DFT results

caesium tetrachloroaurate (C2/c) by DFT-PBEsol (remark: doubtful) -> conduction-band effective mass 7.21 m_0